First-principles data

lithium periodate (P2₁/c, monoclinic) | rev-vdW-DF2 | net magnetic moment: 0.00 μB per atom
Ba2CoNbO6 (C2/c) | r²SCAN+U | volume: 13.3 Å³ per atom
MgHfCu (P4/nmm, tetragonal) | PBE | formation energy: -0.14 eV per atom
ReF4 (I4/mmm) | r2SCAN | calculated least direct gap: 1.54 eV